Computed values

## NbZrTaO6 (P3m1, trigonal)
PBE results
calculated density: 7.934 g/cc
average nearest-neighbor distance ⟨d_NN⟩: 2.121 Å
a-axis length: 3.586 Å
c: 8.663 Å
average nearest-neighbor distance at the 8-coordinate Ta site: 2.138 Å

## InGaAsSb (R3m, rhombohedral), (10-10) in-plane biaxial strain of +3%
r²SCAN results
cell volume per atom: 30.0 A^3/atom

## IrWO5 (Amm2, orthorhombic)
r2SCAN+rVV10 results
N(E) within ~0.2 eV of E_F: 0.231 states/eV per atom

## C2Si3 (R-3m, rhombohedral)
PBEsol results
cell volume per atom: 11.5 A^3/atom

## V3Mn3Sn2 (Pm, monoclinic), under 5 GPa
AM05 results
N(E) within ~0.2 eV of E_F: 0.860 states/eV per atom
spin polarisation of the electronic states near the Fermi level: 4.32 %
maximum spin magnetic moment on a single atom: 1.488 μB

## alpha-Ti (P63/mmc)
r²SCAN results
N(E) within ~0.2 eV of E_F: 0.902 states/eV per atom
average band velocity magnitude at E_F: 3.164 10⁵ m/s

## GeBi3InTe7 (P3m1, trigonal)
rev-vdW-DF2 results
cell volume per atom: 32.7 A^3/atom

## TiHf2O6 (C222)
optB88-vdW results
remark: without LO-TO splitting
highest Γ-point phonon frequency: 966 cm-1

## CdZnTeSe (R3m, rhombohedral), shear strain of +2.4% between the [1-100] and [0001] directions
PBEsol results
hole effective mass (harmonic mean over directions): 0.161 m₀
strain energy E_s: 0.800 meV per atom
shear stress: 0.388 GPa

## AgScTe2 (P4/mmm, tetragonal), under 1 GPa
MS2 results
N(E) within ~0.2 eV of E_F: 0.377 states/eV per atom

## Mg2CdZnO4 (Cm)
PBEsol results
bulk modulus: 159 GPa

## MnFeNi4Pd2 (P-4m2, tetragonal)
PET-OMat-S (machine-learned potential) results
bulk modulus: 162 GPa

## In4Al2P3As3 (Pmm2, orthorhombic), (001) in-plane biaxial strain of -3%
HSE06@PBE results
computed lowest direct bandgap: 1.411 eV

## ZnCdCu4Si2Se8 (Pm, monoclinic)
PET-OMat-S+D3(BJ) (machine-learned potential) results
bulk modulus: 69 GPa

## ReMn3Zn4 (P4/mmm)
PBEsol results
a-axis length: 6.186 Å
c: 2.753 Å
calculated density: 9.655 g/cc
average nearest-neighbor distance ⟨d_NN⟩: 2.560 Å

## MgCd3S2Se2 (P3m1, trigonal), in the unit cell of MgZn3S2Se2
PBE results
average nearest-neighbor distance ⟨d_NN⟩: 2.425 Å
average nearest-neighbor distance at the 4-coordinate Cd site: 2.460 Å

## Mg2AsCl (R3m), -1.5% biaxial strain in the (0001) plane
PBE+D3 results
cell volume per atom: 25.8 A^3/atom

## WTi3O8 (Cm, monoclinic)
LDA results
a-axis length: 9.779 Å
lattice constant b: 3.901 Å
c: 7.493 Å
calculated density: 5.729 g/cc
average nearest-neighbor distance ⟨d_NN⟩: 1.908 Å
lattice angle β of the conventional cell: 112.5 deg

## trigonal Se
SCAN results
remark: without LO-TO splitting
highest Γ-point phonon frequency: 239 cm-1
observed: highest zone-centre phonon = 29.5 meV (trigonal, A1 mode, Raman)

## PtPd (Imma, orthorhombic)
PET-MAD-S 1.6 (machine-learned potential) results
cell volume per atom: 15.1 A^3/atom

## Sn3Si7 (R3m, rhombohedral), (0001) in-plane biaxial strain of -0.8%
r²SCAN results
minimum optical phonon frequency ω_min at the Γ point (imaginary modes negative): 47.38 cm-1

## Zr4CSb4 (I4/mmm)
PET-OMAD-S (machine-learned potential) results
ΔH_f: -0.01 eV/atom

## TiSnO4 (Pnc2, orthorhombic), -1.6% strain applied along the [010] axis
PBE results
remark: without LO-TO splitting
highest Γ-point phonon frequency: 758 cm-1

## SiGe2 (P-3m1, trigonal)
PBE results
computed lowest direct bandgap: 0.553 eV